the dissociation of adsorbed SiClI into adsorbed SiCl and adsorbed I on the Si-terminated (021) surface of C49-TiSi₂ (indexed with a < c < b) was studied in RPBE//rev-vdW-DF2 (remark: the saddle is mainly another motion than the bond's breaking), where its ETS − EIS, with the adsorbed reactant as initial state equals 0.42 eV. A platinum dopant on a silicon site in beta-silicon carbide (charge state +2, free-carrier scattering neglected) was studied in HSE06 (partly with r2SCAN force constants) + T-matrix and Boltzmann transport (remark: the same calculation in r2SCAN missed its lab check on dopants that give free carriers; the defect's scattering is probably a little low; rough, as it's largely extrapolated to long waves; from a small supercell, whose images affect the defect strongly), where its phonon thermal conductivity at 300 K and a defect density of 1 × 10²¹ cm⁻³ equals 44.7 W/mK. a free-standing (-101) film of 8 cation layers cut from monoclinic (P21/c) Hf0.5Zr0.5O2 (Hf and Zr in alternate planes, with 3 × (O replaced by 2 F) on each face per 35 Å² cell) was studied in one-shot HSE06 on r2SCAN+rVV10 orbitals and geometries (remark: this method missed its lab check; the k-mesh can miss a band edge), where its average bulk-referenced IP of the two surfaces equals 9.16 eV. Pt₂Te₃ (space group No. 166) (geometry optimized at the r²SCAN level) was studied in LAK + Boltzmann transport with a constant mean free path (remark: the same calculation in r2SCAN missed its lab check; without dispersion, so weakly bound layers or chains may lie too far apart; so anisotropic that a polycrystal's value can lie far from the mean), where its Hall carrier density at 295 K from the absolute value of the average Hall coefficient equals 0.820 ×10²² cm⁻³ and its Hall mobility at 295 K normalized to a 1 nm mean free path equals 2.39 cm²/(V s). the gas-phase ion-pair formation e⁻ + WFCl2 → WCl2⁺ + F⁻ + e⁻ was studied in r2SCAN-D4//ωB97X-D3(BJ) (remark: not checked against measurements), where its thermochemical threshold at 0 K equals 10.44 eV. Within RPBE//r2SCAN+rVV10, Mo(CO)6 adsorbed on bare cubic TaN(100), distorted (1.54 nm² surface unit cell) (remark: not checked against measurements; a structure isn't fully relaxed; its electronic state is in doubt; the ideal slab's distortion is peculiar to this cell) is found to have a non-dissociative adsorption energy (negative if bound) of -0.27 eV. Within r2SCAN-D4//ωB97X-D3(BJ), an intermediate of the gas-phase oxidative addition IrCp(CO) + SiH2Cl2 → IrH(SiHCl2)Cp(CO) (triplet, with both the old and the new bonds, off the path) (remark: not checked against measurements; strong spin-orbit coupling is left out) is found to have a relative enthalpy ΔH at 298 K (isolated reactants taken as zero) of -30.7 kJ mol⁻¹. Within DFT-r2SCAN, W at the Σ5 (310)[001] symmetric tilt grain boundary in fcc Rh (one solute atom per 0.91 nm²) (remark: only its sign was checked against measurements) is found to have a change in ideal work of separation per segregant atom, Rice-Wang thermodynamic model, segregant at its most favourable site on either fracture surface (negative if embrittling) of -0.14 eV and a W_sep(segregated) − W_sep(clean), solute at the lowest-energy site on either fracture surface of -0.02 J/m². A technetium dopant on a silicon site in zinc blende SiGe (alloy with ordered site occupancy, spin-only moment 2 μ_B at charge state +1, 1 μ_B at charge state 0) was studied in DD-r2SCAN (remark: such values missed their lab check), where its photoluminescence linewidth at 0 K for recombination of a conduction-band electron with the defect in charge state +1 equals 0.10 eV. A C atom (in CH3AlCl; bonded to 3 H and Al) of reacted AlMe2Cl (split into CH3AlCl (on O) and CH3 (on Si)) on amorphous SiO2 with 4.1 F per nm² (coverage 0.69 per nm²) was studied in r2SCAN on r2SCAN+rVV10 geometries (remark: one small patch, and a learned potential made the glass; the surface is metastable, as it has a lower form; other products may be lower), where its ground-state q_Bader(C) equals -0.72 e, its Q_Bader of C (final state, incl. core-hole charge) equals -1.39 e and its Bader electron gain ΔN of the adsorbate in response to core ionization (overestimates the transferred charge) equals 0.10. the elementary step MoF₅* + * → MoF₄* + F* on Mo₃Si(110) with Si termination was studied in harmonic transition-state theory on r2SCAN+rVV10//rev-vdW-DF2 (remark: the same calculation in rev-vdW-DF2 missed its lab check on barriers; further bonds break past the saddle), where its log10 of the forward rate constant in s⁻¹ at 200 °C equals 10.8, its log10 of the forward rate constant in s⁻¹ at 300 °C equals 11.2, its log10 of the forward rate constant in s⁻¹ at 400 °C equals 11.5 and its log10 of the reactive uptake coefficient per gas-surface collision at T = 300 °C equals 0.0. Within PBE0-D3(BJ), gaseous [ZrMe4]2 is found to have a molecular dipole of 2.28 D, a HOMO energy, E_HOMO of -7.02 eV, a calculated E_LUMO − E_HOMO of 5.64 eV, a zero point energy of 723.4 kJ mol⁻¹, a standard absolute molar entropy, 298 K of 659 J/(mol K) and a strongest infrared absorption peak, harmonic wavenumber of 533 1/cm. Within ωB97M-V//r2SCAN+rVV10, the reaction AsH3 → AsH2* + H* on amorphous Al₂O₃ with 7.2 OH/nm² (1.11 nm² surface unit cell) (remark: not checked against measurements; one patch of a glass that a learned potential made; the slab has a lower form) is found to have an energy change of reaction from isolated reactants to adsorbed products of 1.34 eV. Within RPBE on rescaled rev-vdW-DF2 geometries, one Ga atom filling a single Nb vacancy 1.2 Å beneath the Si-terminated (101̄2) facet of NbSi₂ (remark: the same calculation in rev-vdW-DF2 missed its lab check on pure metals) is found to have a substitutional incorporation energy (Ga source: gaseous GaH₃ minus 3/2 H₂, Nb sink: crystalline Nb) of 0.60 eV and an energy change on moving the impurity to this site from an equivalent site 4.1 Å below the surface of -2.04 eV. Within RPBE-D3//r2SCAN+rVV10, clean In₀.₅Ga₀.₅As(110) with adsorbed AlCl₃ (not dissociated, surface concentration 0.69E14 cm-2) (remark: the same calculation in r2SCAN+rVV10 missed its lab check; the alloy is an ordered stand-in) is found to have an adsorption energy with respect to 1/2 Al₂Cl₆(g) of -1.30 eV. An oxygen antisite on the nitrogen site neighboring a nitrogen antisite on the oxygen site in sinoite (disilicon dinitride oxide) (charge 0, C1 symmetry, local vibrational mode: the 2nd highest of 2, in a phonon gap) was studied in DFT-r2SCAN (remark: its lab check passed, but had no case like this; may lie within the host's longitudinal optical band), where its harmonic wavenumber shift Δν for ¹⁵N-for-¹⁴N substitution at the defect's nitrogen atom equals -2.3 1/cm and its harmonic wavenumber shift Δν on substituting ¹⁸O for ¹⁶O at the defect's oxygen site equals -4.0 1/cm.